Na3WO4I (space group P63mc) | r2SCAN meta-GGA | ΔE_f: -2.12 eV per atom